Computed values

- junction between In0.8125Ga0.1875As0.6875Sb0.3125 and GaAsSb (Sb fraction 0.8125) on GaSb(001): HSE06 + spin-orbit coupling conduction band lineup (GaAs0.1875Sb0.8125 measured from In0.8125Ga0.1875As0.6875Sb0.3125) 0.503 eV, valence band lineup (In0.8125Ga0.1875As0.6875Sb0.3125 measured from GaAs0.1875Sb0.8125) -0.237 eV, computed band gap E_g of In0.8125Ga0.1875As0.6875Sb0.3125 0.105 eV, computed band gap E_g of GaAs0.1875Sb0.8125 0.371 eV
- junction between GaAs and ZnMgSe (Zn fraction 0.625) on GaAs(110): HSE06 + spin-orbit coupling (remark: this method failed a lab check: barrier for electrons) conduction band lineup (Zn0.625Mg0.375Se measured from GaAs) 0.155 eV